Computed values

| formula | space group | functional | remark | energy of mixing from OsAl and NiAl in the Pm-3m structure [meV/atom] |
|---|---|---|---|---|
| tetragonal intermetallic NiOsAl2 | P4/mmm | DFT-PBEsol | doubtful: the cell and its end members may not have kept one structure | -45.45 |